GLLB-SC run on wurtzite ZnO (space group P63mc), at 2 GPa finished: effective mass of electrons = 0.24 m_0 [expt.: ZnO (P63mc) at ambient pressure: electron mass 0.27 m_e (mean value)]
r2SCAN+D4 run on zincblende AlP, uniaxially strained by +1.6% along [001] finished: hole effective mass (harmonic mean over directions) = 0.366 m_0, energy relative to the unstrained structure = 1.536 meV atom⁻¹, axial stress under uniaxial loading (tensile positive) = 1.552 GPa
PBEsol run on rocksalt TiN, biaxially strained by +0.5% in the (110) plane finished: EPC constant λ = 0.685, 300 K electron mean free path = 4.199 nm
PBEsol run on In4Sb3P (space group P-43m) finished: K0 = 47 GPa
vdW-DF-C09 run on GaSrGeH (space group P3m1), biaxially strained by +1% in the (0001) plane finished: energy relative to the unstrained structure = 1.596 meV atom⁻¹, ⟨σ∥⟩ (tension positive) = 1.452 GPa
PBEsol run on ordered ZnS0.5Te0.5 (space group P3m1) finished: lowest zone-center optical phonon frequency (negative if imaginary) = 47.56 cm^-1, orientation-averaged phonon thermal conductivity at 300 K = 9.254 W m⁻¹ K⁻¹, κL perpendicular to c at 300 K = 10.13 W m⁻¹ K⁻¹, κl,avg (300 K, no isotope scattering) = 9.630 W m⁻¹ K⁻¹
PBE run on L12 Al3Hf (space group Pm-3m) finished: average volume per atom = 17.2 Å3/atom
PBEsol run on Ga2Se3 (space group R-3c) (remark: doubtful) finished: N(E) within ~0.2 eV of EF = 0.021 states/eV per atom